1. W3Rh5 in Amm2, at 3 GPa: r²SCAN density of states within about 0.2 eV of the Fermi level 0.758 states/eV per atom
2. SiB in R3m, on the lattice of AlB: HSE06 density of states within about 0.2 eV of the Fermi level 0.234 states/eV per atom, mean Fermi velocity 13.51 10⁵ m/s
3. FeMn2Si in P4/mmm, with the lattice vectors of Mn2FeZn: HSE06 (remark: doubtful: it relaxed to a cell whose proportions differ from the given one's by over 8%) density of states within about 0.2 eV of the Fermi level 0.425 states/eV per atom, spin polarisation near the Fermi level -34.85 %, largest spin moment on one atom 4.105 μB
4. ZrMg2Ga in I4/mmm, on the lattice of ZrIn2Ga: HSE06 density of states within about 0.2 eV of the Fermi level 0.821 states/eV per atom, mean Fermi velocity 3.824 10⁵ m/s